First-principles data

Sr2ScAu3Sn4 (P-4m2) by r²SCAN => colour CIELAB (L*) 75, colour CIELAB (a*) 2, colour CIELAB (b*) 3, colour CIELAB (C*) 4
La2Co4GaAl (P-3m1) by r²SCAN => magnetisation 0.45 T, spin polarisation at Fermi level -30 %